First-principles data

| crystal | symmetry | case | method | lowest zone-centre optic mode frequency (negative when imaginary) [cm^-1] |
|---|---|---|---|---|
| Sb2Te3 | - | sheet, +1% biaxial strain in its plane | PBE | 44.19 |
| Mg3CdZn2O6 | P3m1 | - | PBE | 43.79 |